Simulation summary

## RbHgBr₃ (C2/m, no. 12), (0 0 1) facet, film thickness 20.4 Å
N12-SX results
calculated band gap: 3.43 eV

## TaNb3O10 (Pm)
r2SCAN results
mean distance from Ta to its 5 nearest neighbours: 1.928 Å
mean distance from Nb to its 5 nearest neighbours: 1.927 Å

## Ag17Cu3 (P1), Cd substituting for Ag (site 13 of 17), 1 in 34
PBEsol results
density of states within about 0.4 eV of the Fermi level: 0.254 states/eV per atom

## CsTlO2 (C2/m)
DD-PBE0 results
calculated band gap: 2.34 eV